Compound, Space group, System, Functional, Remark, Net spin on all the C atoms [electrons], Net spin on all the Si atoms [electrons]
3C-silicon carbide, F-43m, "carbon monovacancy, 3C polytype, charge +1, spin 1/2, about Cs symmetry", PBEsol on HSE06 geometries, not a gapped ground state in this method, 0.28, 0.72